crystal & space group & system & method & remark & calculated band gap [eV] \\
\hline
CoNiAlSi2 & P21/m & - & HSE12s & - & 0.00 \\
BaFLaS$_{2}$ & No. 129 & in the BaLaSe$_{2}$F lattice & HSE06 & - & 1.65 \\
Be$_{2}$STe$_{3}$Zn$_{2}$ & No. 160 & - & r²SCAN & - & 1.21 \\
Ag$_{4}$HfSc$_{3}$ & No. 139 & ordered, space group I4/mmm, 42% unlike pairs & HSE06 & - & 0.00 \\
As$_{2}$CuK$_{4}$Rb & No. 166 & - & M06-HF & - & 5.26 \\
CO2 & Pa-3 & at 6 GPa & DD-RSH-CAM & - & 12.40 \\
Ag$_{2}$Au$_{2}$In & No. 15 & - & HSEsol & - & 0.00 \\
CaIn$_{2}$Pt$_{4}$Sn & No. 166 & in the CaAu$_{4}$In$_{2}$Sn lattice & HSEsol+SOC & doubtful: it relaxed to a cell whose proportions differ from the given one's by over 8% & 0.00 \\
LaScGeN2O2 & P3m1 & - & HSE06 & - & 2.63 \\
B$_{4}$CrMoNb$_{4}$ & No. 83 & - & HSE06 & - & 0.00 \\
CaCu$_{2}$O$_{3}$ & No. 59 & -3% [100] uniaxial strain & HISS & - & 0.00 \\
Al$_{4}$NiPt$_{2}$Ru & No. 65 & +2% (010) biaxial strain, out-of-plane dimension fixed & LDA & - & 0.00 \\